First-principles data

rhombohedral C₄CuK₃N₄ [R3c, rhombohedral] by DFT (r2SCAN) => lowest zone-center optical phonon frequency (negative if imaginary) 47.96 cm-1, average high-frequency dielectric constant 2.487, direction-averaged n(0) 1.577, double refraction (ne − no) -0.009 [experimental value: refractive index = 1.5215 (at 589 nm, 298 K)]
cinnabar CdTe [P3121], +2.4% biaxial strain in the (10-10) plane, other dimensions held by DFT-PBEsol => lowest zone-center optical phonon frequency (negative if imaginary) 20.48 cm-1
ZnGa2SiAs4 [I-42m], +1% biaxial strain in the (100) plane by hybrid DFT (HSE06) => lowest zone-center optical phonon frequency (negative if imaginary) 81.83 cm-1
InCdGaF6 [P312], +3.6% biaxial strain in the (0001) plane, other dimensions held by DFT-PBEsol => lowest zone-center optical phonon frequency (negative if imaginary) 32.16 cm-1, average high-frequency dielectric constant 2.680, direction-averaged n(0) 1.637, double refraction (ne − no) -0.020
orthorhombic Ge₂Ta [Fddd, orthorhombic] by DFT-PBEsol => lowest zone-center optical phonon frequency (negative if imaginary) 95.19 cm-1
cubic InPdRhZn [F4̄3m, cubic], on the lattice of CdRhPdZn by PET-OMAD-S (machine-learned potential) => lowest zone-center optical phonon frequency (negative if imaginary) 144.4 cm-1
MgHg2ZnSe4 [P-42m] by DFT (r2SCAN) => lowest zone-center optical phonon frequency (negative if imaginary) 18.06 cm-1
tetragonal Cu₃Ga [I4/mmm, tetragonal] by DFT-PBEsol => lowest zone-center optical phonon frequency (negative if imaginary) 145.0 cm-1
cubic AgAuBaSr [F4̄3m, cubic] by PET-OMat-S (machine-learned potential) => lowest zone-center optical phonon frequency (negative if imaginary) 40.61 cm-1
trigonal CSi₃ [P3̄m1, trigonal], +2% uniaxial strain along [11-20] by CHGNet 0.3.0 (machine-learned potential) (remark: doubtful: it relaxed to a cell whose proportions differ from the given one's by over 8%) => lowest zone-center optical phonon frequency (negative if imaginary) 41.83 cm-1
TiMo2Al9 [Fmmm] by PET-OMat-S (machine-learned potential) => lowest zone-center optical phonon frequency (negative if imaginary) 70.20 cm-1
tetragonal CdMg₃Te₄ [P4̄m2, tetragonal] by PET-OMAD-S (machine-learned potential) => lowest zone-center optical phonon frequency (negative if imaginary) 32.15 cm-1